Computed values

GaMo4Se4S4 (F-43m, no. 216) was studied in hybrid DFT (HSE06), where its calculated band gap equals 0.99 eV.
Within hybrid DFT (HSE06), Ba2LaSnS5 (Cmc21, no. 36) is found to have a calculated band gap of 0.00 eV.
C18S2F10 (P-1) was studied in hybrid DFT (HSE06), where its calculated band gap equals 2.88 eV.
YP5O14 (Pnma, no. 62) was studied in hybrid DFT (HSE06), where its calculated band gap equals 7.69 eV.
YCo2GeP (I4mm, no. 107) was studied in hybrid DFT (HSE06), where its calculated band gap equals 0.00 eV.
Within r2SCAN+U, Ac2MgMoO6 (P-1, no. 2) is found to have a calculated band gap of 1.51 eV.
ZnSnP4O12 (C2/c, no. 15) was studied in hybrid DFT (HSE06), where its calculated band gap equals 5.26 eV.
Within hybrid DFT (HSE06), C20H20MnN6O10 (P-1, no. 2) is found to have a calculated band gap of 1.78 eV.